crystal & symmetry & functional & shear modulus [GPa] & Young's modulus E [GPa] & experimental value \\
\hline
YSc2PbN & No. 123 & r2SCAN & 65 & 161 & - \\
CrRh2 & No. 194 & r2SCAN & 116 & 296 & - \\
BaHf6Ta2Sb4S24 & No. 12 & r2SCAN & 15 & 35 & - \\
MgSc8SiS10 & No. 2 & r2SCAN & 53 & 129 & - \\
Cr5B3 & No. 140 & r2SCAN & 216 & 527 & - \\
CaAg2SnO4 & No. 15 & r2SCAN+rVV10 & 30 & 84 & - \\
Li2Fe3Ni18B6 & No. 166 & r2SCAN & 94 & 246 & - \\
WZ AlAs & - & r2SCAN & 44 & 110 & AlAs (F-43m): shear modulus 42.4 GPa, Young's modulus 116 GPa \\
CaSn3F12 & No. 1 & r2SCAN & 10 & 20 & - \\
CaInGe2Te4 & R-3m & r2SCAN & 22 & 56 & - \\
CsFe4Al7O17 & P63/mmc & r2SCAN+U & 65 & 171 & - \\
ThPd4Pt8 & No. 139 & r2SCAN & 35 & 101 & - \\